We ran PBE on a two-dimensional structure of In2TeSe and found that its lattice constant a is 4.238 Å, its mean distance to the nearest neighbour is 2.779 Å and its height between the outermost atoms is 5.472 Å.
When Ag5CuSn2 [Pm] (+1% [010] uniaxial strain) is calculated with r2SCAN, the lattice constant a is 7.864 Å, the lattice constant b is 4.730 Å, the lattice constant c is 7.876 Å, the density is 9.616 g/cm³, the mean distance to the nearest neighbour is 2.873 Å and the shortest distance from Cu to its first shell of neighbours is 2.785 Å.
We ran PBE on Hf3N2O3 [Cmcm] (P = 8 GPa) and found that its lattice constant a is 4.003 Å, its lattice constant b is 10.39 Å, its lattice constant c is 10.40 Å, its density is 9.389 g/cm³, its mean distance to the nearest neighbour is 2.065 Å and its shortest distance from Hf to its first shell of neighbours is 2.042 Å.
When a sheet of SnGeS2 (+0.75% uniaxial strain in its plane, at right angles to a shortest lattice vector) is calculated with rev-vdW-DF2, the lattice constant a is 3.850 Å, the lattice constant b is 4.345 Å, the mean distance to the nearest neighbour is 2.500 Å, the height between the outermost atoms is 8.262 Å, the shortest distance from Sn to its first shell of neighbours is 2.620 Å and the longest distance from Sn to its first shell of neighbours is 2.671 Å.
We ran PBE on MgZnSiGeO6 [R3] (biaxially strained by -1.5% in the (0001) plane) and found that its lattice constant a is 4.836 Å, its lattice constant c is 14.02 Å, its density is 5.025 g/cm³, its mean distance to the nearest neighbour is 1.850 Å, its shortest distance from Ge to its first shell of neighbours is 1.863 Å and its longest distance from Ge to its first shell of neighbours is 1.954 Å.
When a two-dimensional structure of BiSb3Se3Te3 is calculated with r2SCAN, the lattice constant a is 4.186 Å, the lattice constant b is 7.251 Å, the mean distance to the nearest neighbour is 2.893 Å and the height between the outermost atoms is 7.437 Å.
We ran PBEsol on Al3B3N5P [Cm] and found that its lattice constant a is 12.64 Å, its lattice constant b is 3.020 Å, its lattice constant c is 7.057 Å, its density is 2.870 g/cm³, its mean distance to the nearest neighbour is 1.635 Å and its β of the conventional cell is 112.9 °.
We ran PBEsol on Pb6S5Se [C2/m] and found that its lattice constant a is 13.26 Å, its lattice constant b is 5.928 Å, its lattice constant c is 8.387 Å, its density is 7.875 g/cm³, its mean distance to the nearest neighbour is 2.943 Å and its β of the conventional cell is 108.4 °.
When Pb5S3Te2 [R-3m] (biaxially strained by -0.8% in the (0001) plane) is calculated with PBEsol, the lattice constant a is 4.290 Å, the lattice constant c is 53.37 Å, the density is 8.126 g/cm³, the mean distance to the nearest neighbour is 3.007 Å, the shortest distance from Te to its first shell of neighbours is 3.182 Å and the longest distance from Te to its first shell of neighbours is 3.185 Å.
When GaB3N2P2 [Cm] (biaxially strained by +1% in the (001) plane) is calculated with PBE+D3(BJ), the lattice constant a is 12.16 Å, the lattice constant b is 2.915 Å, the lattice constant c is 10.06 Å, the density is 3.584 g/cm³, the mean distance to the nearest neighbour is 1.679 Å and the shortest distance from B to its first shell of neighbours is 1.408 Å.
When WMoS4 [P-6m2] (biaxially strained by +2.4% in the (0001) plane) is calculated with PBE+D3(BJ), the lattice constant a is 3.227 Å, the lattice constant c is 12.01 Å, the density is 6.259 g/cm³, the mean distance to the nearest neighbour is 2.420 Å, the shortest distance from S to its first shell of neighbours is 2.417 Å and the longest distance from S to its first shell of neighbours is 2.423 Å.
When NaLi2CuO2 [I4mm] (biaxially strained by +3% in the (001) plane) is calculated with PBEsol, the lattice constant a is 3.724 Å, the lattice constant c is 10.39 Å, the density is 3.052 g/cm³, the mean distance to the nearest neighbour is 1.934 Å, the shortest distance from Cu to its first shell of neighbours is 1.788 Å and the longest distance from Cu to its first shell of neighbours is 1.805 Å.